Calculated properties

Crystal  Symmetry  Case  Theory  Remark  Result
gaseous WHF3  -  name: trifluorohydridotungsten  binary-encounter-Bethe (BEB) theory on G0W0 levels//ωB97X-D3(BJ)  not checked against measurements  total electron-impact ionization cross section at 10 eV 0.111 Å²; total electron-impact ionization cross section at 12 eV 0.335 Å²; total electron-impact ionization cross section at 15 eV 0.807 Å²; total electron-impact ionization cross section at 20 eV 2.40 Å²; total electron-impact ionization cross section at 30 eV 5.08 Å²; total electron-impact ionization cross section at 50 eV 7.56 Å²
rutile-type GeO$_{2}$(110) bearing 5.6 terminal F/nm² and 5.6 bridging F/nm² after fluorination  -  etch step *GeF + HF(g) → *GeF-F + H (on 1 O) (HF splitting its H-F bond), periodic slab with a lateral area of 1.07 nm²  RPBE//r²SCAN+rVV10  not checked against measurements; sensitive to the slab's thickness  adsorption energy before reaction (negative if bound) -0.01 eV
germanium-I  -  In substitutional adjacent to an In substitutional, overall spin moment 0 μB when the defect charge is 0, 1 μB when it is -1  HISS  the pair isn't bound at some charges  mass-weighted displacement ΔQ between the charge states (0/-1) 2.52 amu^½ Å; largest displacement of an atom between the charge states (0/-1) 0.13 Å
InGaZnO$_{4}$ in a low-density amorphous state at 5.53 g/cm³  -  O atom (bonded to 2 Ga and 1 Zn; to 1 In, 2 Ga and 1 Zn without the defect; 3.92 Å from the defect) at an O vacancy with one H 2.7 Å away (charge -1; as H on metal; the missing O was bonded to 2 In and 1 Zn; the metals nearest to the vacant site are Zn at 1.7 Å, In at 1.7 Å, In at 2.3 Å, Zn at 3.2 Å and In at 3.3 Å)  LAK on r²SCAN geometries  such values missed their lab check; a learned potential made the glass; metals trap two of the electrons, and in HSE06 such forms are almost never as stable as charge +1; the sign means little, as η is near 1  quadrupole coupling C_Q of ¹⁷O 2.53 MHz
amorphous In-Zn-O with In:Zn = 1:2  -  In atom (bonded to 5 O at 2.11 to 2.25 Å), defect-free quenched configuration #3  LAK on r²SCAN geometries  such values missed their lab check, which had only other elements; a learned potential made the glass  quadrupole coupling C_Q of ¹¹⁵In -160 MHz
otherwise adsorbate-free GaP(110)  -  reaction Ga(C2H5)2* → GaC2H5* + H* + C2H4(g) (β-hydride elimination; the group's β H atom goes to a surface Ga atom that is three or more bonds from its site) at two bonded surface atoms (Ga-H and P-Ga(C2H5)2), periodic cell with a 1.25 nm² cross section  r²SCAN+rVV10  -  change in the cell's outward dipole (at the transition state, from the surface before the step) 0.21 e Å; Hirshfeld charge of the reacting H atom (at the transition state) -0.07 e; change in the cell's outward dipole (after the step, with any gaseous product gone, from the surface before the step) -0.03 e Å
α-aluminium oxide  #167  Na incorporated on the Al sublattice, spin magnetic moments of 2 and 3 μB in charge states +2 and +1, respectively, metastable in charge state +1  HISS  the spin is unsure; this method missed its lab check  transition level above valence band (+2/+1) 1.04 eV; transition level below conduction band (+2/+1) 8.41 eV
Zn2SnO4 (P4122) with Ce on 6.25% of the Zn sites (1.5×10²¹ cm⁻³)  -  periodic array of neutral dopants, site beside 4 O, at the undoped r2SCAN lattice, site symmetry 2  r²SCAN  the same calculation in HSE06 missed its lab check  change from spin-orbit coupling in the optical effective mass (undoped host with as many electrons in rigid bands) 0.0 %
hydrolytic cleavage of the tin–oxygen bond of the SnO$_{2}$ model compound Sn(OH)$_{3}$-OSn(OH)$_{3}$ by H$_{3}$O⁺ in aqueous acid  -  microsolvated by 3 additional H2O, c(etchant) = 1 mol/L, bond hydrolysis  ωB97M-V/SMD//B3LYP-D4  this method missed its lab check; the change with temperature is unreliable; the metal has fewer neighbors than in many solids, so may react far more easily than its film; the metal may hold too few waters; ωB97M-V's barriers on metals are below measured ones; forms with a further bridge, which can be much lower, were left out  Gibbs energy barrier at 80 °C (largest rise from the reactants or any minimum reached first) 50.1 kJ/mol; log10 of the Eyring rate per bond in s⁻¹ (80 °C, 1 mol/L of etchant) 5.5; Gibbs energy barrier at 160 °C (largest rise from the reactants or any minimum reached first) 52.1 kJ/mol; log10 of the Eyring rate per bond in s⁻¹ (160 °C, 1 mol/L of etchant) 6.7
amorphous Ga-Zn-O with Ga:Zn = 2:1  -  Ga atom (bonded to 4 O; 1.85 Å from the defect) at an O vacancy (charge +2; the missing O was bonded to 2 Ga and 1 Zn; nearest metals Ga at 1.9 Å, Ga at 2.0 Å, Zn at 2.0 Å, Zn at 3.2 Å and Ga at 3.3 Å)  LAK on r²SCAN geometries  such values missed their lab check; a learned potential made the glass; includes a lasting rearrangement of the glass  quadrupole coupling C_Q of ⁷¹Ga -15.1 MHz
the reaction Al(CH3CH(CH2)CH3)3Cl* → Al(CH3CH(CH2)CH3)3* + Cl* on Al/Cu-terminated θ-CuAl2(101)  -  -  rev-vdW-DF2  this method missed its lab check  activation barrier from the adsorbed reactant 0.56 eV
nickel monosilicide  #62  F-O pair (F off-centre on a vacant Si site and O off-centre on a vacant Ni site), MnP type structure, 96-site supercell, 2.47 Å apart, on lattice sites 2.26 Å apart, sharing no host neighbours, F beside 2 Ni, O beside 3 Si  RPBE on rescaled r²SCAN geometries  not checked against measurements; may include binding to the vacancies beside the guests; the interaction reaches far, so further shells and periodic images may matter  binding energy (positive if they attract) 0.952 eV
a shorted capacitor of wurtzite Al0.67Sc0.33N (0001) between Pt(111) electrodes  -  8 cation planes thick, ordered alloy with zigzag chains of the rarer cation, fcc Pt strained to fit the film, abrupt single-domain model, with Sc in place of all the outermost cations at its top interface, at the top electrode  RPBE on r²SCAN+rVV10 geometries  the same calculation in r2SCAN+rVV10 missed its lab check; includes any change in the interface's bonding  change in the electron barrier on polarization switching (pointing away from the electrode minus toward it) -0.71 eV
wurtzite aluminum nitride  -  Pd incorporated on the Al sublattice, charge -2, spin 1/2, about Cs symmetry, nucleus: Al with 4 N at 1.82 to 1.91 Å, 3.11 Å from the atom with the most spin, mean of 2 alike  HSE  the isotropic part lacks core polarization  principal ²⁷Al hyperfine value (smallest in size) 0.90 MHz; principal ²⁷Al hyperfine value (middle in size) 2.13 MHz; principal ²⁷Al hyperfine value (largest in size) 3.16 MHz
zinc-blende ZnSe  F-43m  N on Se's site next to interstitial H, charge 0, atom: N with 1 H at 1.03 Å and 3 Zn at 1.98 to 1.99 Å, part of the defect  r²SCAN ΔSCF  such values missed their lab check  core-level N 1s binding-energy shift (relative to N on Se's site at charge -1) 1.12 eV; initial-state part of the N 1s shift (relative to N on Se's site at charge -1) 0.53 eV; final-state (screening) part of the N 1s shift (relative to N on Se's site at charge -1) 0.59 eV
Hf$_{0.25}$Zr$_{0.75}$O$_{2}$:Ti (3.12 cat%) in the monoclinic P21/c phase  -  cell and ions relaxed to zero stress, single Zr$_{24}$Hf$_{7}$TiO$_{64}$ SQS cell  r²SCAN  not checked against measurements  energy relative to the polar Pca21 phase -53.4 meV per formula unit
polar orthorhombic (Pca21) Hf0.5Zr0.5O2 with Cr on 12.5% of the cation sites and compensating vacancies on 3.12% of the O sites  -  stress-free, one quasi-random Hf14Zr14Cr4O62 cell, uniform polarization reversal with the polar and spacer layers swapping roles  r²SCAN  the same calculation in r2SCAN+rVV10 missed its lab check; real films switch at far lower fields  intrinsic coercive field from the path's steepest slope (forward) 7.5 MV/cm; intrinsic coercive field from the path's steepest slope (backward) 5.6 MV/cm
beta-silicon nitride  -  Mg incorporated on the Si sublattice adjacent to Ti incorporated on the Si sublattice, charge -1, C1 symmetry, local vibrational mode: the highest of 4, mostly of atoms other than the defect's Mg  r²SCAN  -  harmonic wavenumber 1204 cm-1; harmonic wavenumber (¹⁵N in place of ¹⁴N at an N 1.93 Å from the defect's Mg) 1174 cm-1
hexagonal MoTe$_{2}$ (2H, P63/mmc) with 6.25% S occupancy of the Te site (1.6×10²¹ S atoms/cm³)  -  layered crystal in bulk form, neutral dopant superlattice, r2SCAN+rVV10 cell parameters of the undoped host, SOC excluded  HSE06 on r²SCAN+rVV10 geometries  not checked against measurements  energy of the conduction valley at K relative to the band edge (undoped host) 0.175 eV; depth of the valence valley at K below the valence band edge (undoped host) 0.054 eV; change on doping in the depth of the valence valley at K below the valence band edge 0.091 eV
amorphous Ga2O3  -  O atom (bonded to 4 Ga; 3.47 Å from the defect) at an O vacancy holding one H (charge +1; as H on metal; the missing O was bonded to 3 Ga; nearest metals Ga at 1.9 Å, Ga at 2.2 Å, Ga at 2.6 Å, Ga at 2.7 Å and Ga at 2.9 Å)  LAK on r²SCAN geometries  such values missed their lab check; a learned potential made the glass  quadrupole coupling C_Q of ¹⁷O 2.30 MHz
amorphous 3:1:1 indium-gallium-zinc oxide  -  Ga atom (bonded to 5 O; 3.36 Å from the defect) at an O vacancy holding two H (charge 0; as two H on metals; the missing O was bonded to 2 In and 1 Ga; nearest metals In at 1.8 Å, Ga at 2.0 Å, In at 2.9 Å, Zn at 3.1 Å and In at 3.3 Å)  r²SCAN  not checked against measurements; a learned potential made the glass; includes a lasting rearrangement of the glass; with the core hole its sign may differ  initial-state Ga 1s binding-energy shift (relative to its element's mean in the defect-free film) -0.03 eV; initial-state Ga 1s binding-energy shift (relative to the same atom without the defect) 0.08 eV
OH-terminated bixbyite Y$_{2}$O$_{3}$(111) with a bridging OH density of 3.1 nm⁻²  -  surface Y atom (bonded to 6 O, and to Cl of the adsorbate; 0.9 Å below the adsorbate-free surface's top heavy atom) beside reacted MoO2Cl2 (split into ClMoO2 (on O and Y) and Cl (on Y)), coverage = 0.52/nm2  HSE06 ΔSCF on r²SCAN+rVV10 geometries  its lab check passed, but had no case like this; its calibration, in a metal, may not carry over; other products may be lower; less sure for a transition metal in a compound  core-level Y 3d5/2 binding energy (from the vacuum level of the adsorbate-free surface, calibrated to one measured line) 160.58 eV
decomposition of surface-bound CH$_{3}$OH to surface-bound CH$_{3}$O and H on Ru(0001) with 5.9 coadsorbed Cl atoms per nm²  -  simulation cell of 1.02 nm² in the surface plane  harmonic transition-state theory on r²SCAN+rVV10//rev-vdW-DF2  the same calculation in rev-vdW-DF2 missed its lab check on clean surfaces' barriers  log10 of the forward rate constant in s⁻¹ (200 °C) 3.9; log10 of the forward rate constant in s⁻¹ (300 °C) 5.6; log10 of the forward rate constant in s⁻¹ (400 °C) 6.8; log10 of the backward rate constant in s⁻¹ (300 °C, per site at unit coverages) 5.1
HfSiO4  I41/amd  B on Si's site next to interstitial H, charge -1, spin 1/2, about C1 symmetry, nucleus: O with 1 Si at 1.65 Å and 2 Hf at 2.10 to 2.12 Å, 2.61 Å from the atom with the most spin  r²SCAN on HSE06 geometries  this charge is never the stable one  quadrupole coupling eQVzz/h of ¹⁷O -2.30 MHz; net spin on the atom (in its Voronoi cell) 0.059 electrons